r²SCAN+rVV10 with HSE06 band edges predicts that Te-site Sb (Sb(Te)) in Cs2 Te2 in Pbam, No. 55 has a transition level above valence band (+1/0) of 0.05 eV, a transition level below conduction band (+1/0) of 1.78 eV, a transition level above valence band (0/-1) of 0.90 eV and a transition level below conduction band (0/-1) of 0.93 eV.

r2SCAN predicts that the (110) surface of InGaN2 in Pmc21 (ending in InGaN2 over InGaN2) has a tensile surface stress averaged over directions of -0.9 N/m.

HSE06 gives La on Al's site next to Ti on Al's site in alpha-Al2O3 in R-3c a transition level above valence band (+3/+2) of 0.07 eV, a transition level below conduction band (+3/+2) of 8.03 eV, a transition level above valence band (+2/+1) of 0.46 eV, a transition level below conduction band (+2/+1) of 7.65 eV, a transition level above valence band (+1/0) of 4.25 eV and a transition level below conduction band (+1/0) of 3.85 eV.

r²SCAN+U+rVV10 predicts that Br6 Li2 Mo1 in R-3, No. 148 has a calculated layer band gap of 0.88 eV and a calculated layer least direct gap within one spin of 0.99 eV.